Simulation summary

| Crystal | Space group | Functional | Elastic constant (C11) [GPa] | Elastic constant (C12) [GPa] | Elastic constant (C13) [GPa] | Elastic constant (C33) [GPa] | Elastic constant (C44) [GPa] | Elastic constant (C66) [GPa] |
|---|---|---|---|---|---|---|---|---|
| tetragonal Al2 Cu4 Sc1 Zr1 | P4/mmm | DFT (r2SCAN) | 222 | 62.4 | 105 | 180 | 80.3 | 38.9 |